DFT results

Calculations on Ag2BiGeO5 (#2) (temperature: 1000) with PET-MAD, by classical dynamics at 300 K yield a linear thermal expansion coefficient at 300 K from molecular dynamics with a universal interatomic potential of 13.0 ppm/K.